Computed values

With strained cells' levels (r²SCAN, without spin-orbit coupling), we obtain for HgMg3Te4 (space group I-42m, #121) (temperature: 600, bands: hse06, carriers: electrons, doping: 19) an electron DP constant of 3.1 eV.

Calculations on YSb3Te6 (space group P21/m, #11) with strained cells' levels (r²SCAN, without spin-orbit coupling) yield an electron DP constant of 1.3 eV.

Calculations on YCuS2 (space group Pnma) with strained cells' levels (r²SCAN, without spin-orbit coupling) yield an electron DP constant of 1.0 eV.

Calculations on Hg3Tl2Te4 (space group C2/c, #15) with strained cells' levels (r²SCAN, without spin-orbit coupling) yield an electron DP constant of 1.1 eV.